{"compound": "(001)-oriented Bi2FeSbO8 surface", "space_group": "No. 65", "system": "terminated by half a plane of FeO2 over Bi", "method": "r2SCAN meta-GGA", "outward displacement of the outermost Fe atoms relative to the slab centre [Å]": -0.58, "outward displacement of the outermost O atoms relative to the slab centre [Å]": 0.03}